r²SCAN+U run on Cu2NiSiO5 in C2/m, (11-1) surface, ending in Cu over O, from the bulk band edges finished: electron affinity = 5.42 eV
DFT-r2SCAN run on BiO₆TaTi (101̄2) in P3̄1c, terminated by 2 O over 2 O and TiTa, from the bulk band edges finished: electron affinity = 4.11 eV
DFT-HSE06 run on Al₂Ca₄O₁₁Si₂ (100) in C2, terminated by half a layer of O over Ca, from the bulk band edges finished: electron affinity = 1.23 eV
r²SCAN+U run on Cr₂MoO₉Sr₃ (011̄1) in P3̄m1, terminated by Sr₃O₃ over Cr₂MoO₆, from the bulk band edges finished: electron affinity = 1.77 eV
DFT-HSE06 run on Al₂MnS₂Se₂ (010) in C2, terminated by half a layer of Al over 2 Se, from the bulk band edges finished: electron affinity = 4.42 eV
DFT-HSE06 run on BiCuOSe (100) in P4/nmm, terminated by BiCuOSe over BiCuOSe, from the bulk band edges finished: electron affinity = 3.51 eV
DFT-r2SCAN run on 33R-SiC in R3m, (01-12) surface, ending in C over Si, C, Si (out of SiC) and C, from the bulk band edges finished: electron affinity = 3.88 eV; vs experiment: SiC (4H, P63mc): electron affinity 3.7 eV
r²SCAN+U run on CuFeO₃ (101̄1) in R3̄, terminated by O over Cu, O and Fe, from the bulk band edges finished: electron affinity = 5.78 eV
DFT-HSE06 run on vlodavetsite (Ca₂Al(SO₄)₂ClF₂·4H₂O), (100) facet, terminated by 2 H (out of O₂H₂) over O, 2 O (out of O₂H₂) and 2 H, from the bulk band edges finished: electron affinity = 1.11 eV
DFT-HSE06 run on Rb2Mo3O9(SeO3) in P63, (0001) surface, ending in Se over RbO3, from the bulk band edges finished: electron affinity = 2.90 eV
DFT-HSE06 run on chalcopyrite AgInS2 in I-42d, (101) surface, ending in Ag over S, from the bulk band edges finished: electron affinity = 4.79 eV
r²SCAN+rVV10 run on Na(CH4ON2)Cl·H2O in C2, (001) surface, ending in H2Cl over N, from the bulk band edges finished: electron affinity = 1.25 eV